We ran r2SCAN0 on Cu2CdGeS3Te [Cm] and found that its calculated band gap is 2.15 eV.
We ran RPA@r2SCAN on Pb3SiO [Pm-3m] and found that its formation energy is -0.04 eV/atom.
When Na6GeSO8 [I4_1/amd] is calculated with r²SCAN, the volume is 14.6 Å³/atom.
When Cu3SbS4 [Amm2] (Ima2 ordering) is calculated with SevenNet-l3i5 (machine-learned potential), the elastic Debye temperature is 212.0 K.
When rubidium rhodium selenide (RbRhSe2) [R-3m] is calculated with PET-OMat-S (machine-learned potential), the volume is 24.6 Å³/atom.
When intermetallic PdAuAg2In6 [P2] (lattice fixed to that of PdAuAg2Sn6) is calculated with SCAN, the calculated band gap is 0.00 eV.
When intermetallic Ta3Au2 [I4/mmm] is calculated with EAM (force field) (remark: doubtful: it relaxed to a cell whose proportions differ from the given one's by over 8%; without LO-TO splitting), the highest zone-center phonon frequency is 139 cm-1.
We ran revPBE0 on CsPbBr3 [Cmcm] (-2% uniaxial strain along [100]) and found that its calculated smallest direct gap is 4.570 eV.
When magnesium mercury beryllium sulfide (MgHgBeS3) [P3m1] is calculated with PET-OMAD-S+D3(BJ) (machine-learned potential) (remark: without LO-TO splitting), the highest zone-center phonon frequency is 614 cm-1.
When magnesium lead sulfide (MgPb4S5) [R-3m] is calculated with r²SCAN, the mean electron effective mass is 0.28 m_e.
When YTaN2O [Pmc2_1] is calculated with GGA-PBEsol, the formation energy is -2.07 eV/atom.
We ran LDA on intermetallic Hf4Zn2Sn5 [P2/m] and found that its density of states within about 0.4 eV of the Fermi level is 0.581 states/eV per atom.